Calculated properties

Compound, Symmetry, Case, Theory, Result
Ga4Sn2TeS, I-4, -, HSEsol+SOC, hole mass (harmonic mean over directions) 0.111 m_e; energy of mixing from Ga2SnTe and Ga2SnS in the I-42d structure 12.54 meV/atom
Ga2Al4N3As3, Cm, -, DFT-PBEsol, lowest optical phonon at the zone centre (negative if imaginary) 45.52 cm⁻¹
CaCdGe, P4/nmm, -, WC, density of states within about 0.2 eV of the Fermi level 0.224 states/eV per atom
Sr2OIBr, Ima2, -1.5% biaxial strain in the (100) plane, r²SCANh, "calculated smallest direct gap 4.895 eV; energy relative to the unstrained cell 1.951 meV/atom; mean in-plane stress, positive in tension -0.738 GPa"
Ba2AuP, Fm-3m, -, PET-MAD-S 1.6 (machine-learned potential), volume 30.5 Å³ per atom
La3Tl3SeS2Te3, Cm, -, DFT-r2SCAN, volume 34.3 Å³ per atom
TiRhPdCu, Pmmm, -, SCAN+rVV10, density of states within about 0.2 eV of the Fermi level 0.200 states/eV per atom; mean Fermi velocity 3.882 10⁵ m/s
Zn4Te3O, P-43m, -, DFT-HSE06, volume 23.7 Å³ per atom
BeCuGaSe3, Cm, -, DFT-PBEsol, bulk modulus 73 GPa
VRu3, P6_3/mmc, -, DFT-HSE06, lowest optical phonon at the zone centre (negative if imaginary) -101.2 cm⁻¹
Hf2Ta2C3N, Pmmm, -, BEEF-vdW, volume 11.7 Å³ per atom
ordered ZnS0.75Se0.25, P-4m2, at 16 GPa, LDA (VWN), calculated smallest direct gap 2.256 eV